Simulation summary

* low-density a-InGaZnO4 model with ρ = 4.75 g·cm⁻³, O atom (bonded to 2 In and 1 Zn at 1.91 to 2.19 Å), pristine structure from quench run 6: DFT-r2SCAN (remark: such values missed their lab check; a learned potential made the glass) quadrupole coupling C_Q of ¹⁷O 4.11 MHz, field-gradient asymmetry η 0.65